r2SCAN shifted to the HSE06 gap run on CaZrO3 in R3c finished: direct-transition absorption onset at α = 1 × 10⁴ cm⁻¹ = 6.18 eV, calculated absorption threshold measured from the band-gap energy = 0.11 eV, direct-transition absorption onset at α = 10 × 10⁴ cm⁻¹ = 6.28 eV, absorption coefficient at 589 nm from direct transitions = 0.00 per μm, ideal solar cell efficiency for a 0.5 μm thick absorber with direct absorption only = 0.0 %
r2SCAN+rVV10 shifted to the HSE06 gap run on C₈H₈CuF₆N₄Sb in P1̄, no. 2 finished: direct-transition absorption onset at α = 1 × 10⁴ cm⁻¹ = 2.95 eV, calculated absorption threshold measured from the band-gap energy = 0.00 eV, direct-transition absorption onset at α = 10 × 10⁴ cm⁻¹ = 2.98 eV, absorption coefficient at 589 nm from direct transitions = 0.00 per μm, ideal solar cell efficiency for a 0.5 μm thick absorber with direct absorption only = 5.2 %
r2SCAN shifted to the HSE06 gap run on Li7N2I in R3m finished: direct-transition absorption onset at α = 1 × 10⁴ cm⁻¹ = 3.03 eV, calculated absorption threshold measured from the band-gap energy = 0.15 eV, direct-transition absorption onset at α = 10 × 10⁴ cm⁻¹ = 3.79 eV, absorption coefficient at 589 nm from direct transitions = 0.00 per μm, ideal solar cell efficiency for a 0.5 μm thick absorber with direct absorption only = 3.9 %
r2SCAN shifted to the HSE06 gap run on GeLi₂O₆Te in R3, no. 146 finished: direct-transition absorption onset at α = 1 × 10⁴ cm⁻¹ = 5.48 eV, calculated absorption threshold measured from the band-gap energy = 0.23 eV, direct-transition absorption onset at α = 10 × 10⁴ cm⁻¹ = 6.02 eV, absorption coefficient at 589 nm from direct transitions = 0.00 per μm, ideal solar cell efficiency for a 0.5 μm thick absorber with direct absorption only = 0.0 %
r2SCAN shifted to the HSE06 gap run on BrCaO₂Tl in P2₁/m, no. 11 finished: direct-transition absorption onset at α = 1 × 10⁴ cm⁻¹ = 3.35 eV, calculated absorption threshold measured from the band-gap energy = 0.54 eV, direct-transition absorption onset at α = 10 × 10⁴ cm⁻¹ = 3.81 eV, absorption coefficient at 589 nm from direct transitions = 0.00 per μm, ideal solar cell efficiency for a 0.5 μm thick absorber with direct absorption only = 1.6 %
r2SCAN+U shifted to the HSE06 gap run on O₈RbS₂U in P6₃/mmc, no. 194 finished: direct-transition absorption onset at α = 1 × 10⁴ cm⁻¹ = 3.64 eV, calculated absorption threshold measured from the band-gap energy = 0.33 eV, direct-transition absorption onset at α = 10 × 10⁴ cm⁻¹ = 4.77 eV, absorption coefficient at 589 nm from direct transitions = 0.00 per μm, ideal solar cell efficiency for a 0.5 μm thick absorber with direct absorption only = 0.8 %
r2SCAN+U shifted to the HSE06 gap run on As₂Fe₂K₂O₉ in Pnma, no. 62 finished: direct-transition absorption onset at α = 1 × 10⁴ cm⁻¹ = 3.37 eV, calculated absorption threshold measured from the band-gap energy = 0.44 eV, direct-transition absorption onset at α = 10 × 10⁴ cm⁻¹ = 4.26 eV, absorption coefficient at 589 nm from direct transitions = 0.00 per μm, ideal solar cell efficiency for a 0.5 μm thick absorber with direct absorption only = 1.6 %
r2SCAN shifted to the HSE06 gap run on H₆LiN₃Na₂ in P4₂/m, no. 84 finished: direct-transition absorption onset at α = 1 × 10⁴ cm⁻¹ = 4.19 eV, calculated absorption threshold measured from the band-gap energy = 0.20 eV, direct-transition absorption onset at α = 10 × 10⁴ cm⁻¹ = 5.33 eV, absorption coefficient at 589 nm from direct transitions = 0.00 per μm, ideal solar cell efficiency for a 0.5 μm thick absorber with direct absorption only = 0.0 %
r2SCAN+rVV10 shifted to the HSE06 gap run on C₅H₁₀Cl₃MoO₂ in P1̄, no. 2 finished: direct-transition absorption onset at α = 1 × 10⁴ cm⁻¹ = 3.23 eV, calculated absorption threshold measured from the band-gap energy = 0.43 eV, direct-transition absorption onset at α = 10 × 10⁴ cm⁻¹ = 4.49 eV, absorption coefficient at 589 nm from direct transitions = 0.00 per μm, ideal solar cell efficiency for a 0.5 μm thick absorber with direct absorption only = 1.1 %
r2SCAN shifted to the HSE06 gap run on AgF₃H₂ in C2/c, no. 15 finished: direct-transition absorption onset at α = 1 × 10⁴ cm⁻¹ = 5.24 eV, calculated absorption threshold measured from the band-gap energy = 0.92 eV, direct-transition absorption onset at α = 10 × 10⁴ cm⁻¹ = 7.50 eV, absorption coefficient at 589 nm from direct transitions = 0.00 per μm, ideal solar cell efficiency for a 0.5 μm thick absorber with direct absorption only = 0.0 %
r2SCAN shifted to the HSE06 gap run on N₃Pr₃Se₂Si in R3̄, no. 148 (remark: 4f levels left out) finished: direct-transition absorption onset at α = 1 × 10⁴ cm⁻¹ = 3.12 eV, calculated absorption threshold measured from the band-gap energy = 0.14 eV, direct-transition absorption onset at α = 10 × 10⁴ cm⁻¹ = 3.57 eV, absorption coefficient at 589 nm from direct transitions = 0.00 per μm, ideal solar cell efficiency for a 0.5 μm thick absorber with direct absorption only = 3.5 %
r2SCAN+rVV10 shifted to the HSE06 gap run on HgH2SeBr2 in Cmc21 finished: direct-transition absorption onset at α = 1 × 10⁴ cm⁻¹ = 3.15 eV, calculated absorption threshold measured from the band-gap energy = 0.25 eV, direct-transition absorption onset at α = 10 × 10⁴ cm⁻¹ = 3.66 eV, absorption coefficient at 589 nm from direct transitions = 0.00 per μm, ideal solar cell efficiency for a 0.5 μm thick absorber with direct absorption only = 2.8 %